Simulation summary

TASK run on single oxygen vacancy with an added SH unit near the amorphous HfO2/amorphous In2O3 heterointerface, z = 0.6 Å into amorphous In2O3, with z = 0 at interface 1 (remark: one site in one model; one charge is only metastable; the glass itself may hold the carrier; the passivant doesn't stay bonded at the defect; includes a wider rearrangement of the stack; its depth differs with its charge; the same calculation in HSE06 missed its lab check) finished: defect level (+4/+3) above EV of a-In2O3 = -0.09 eV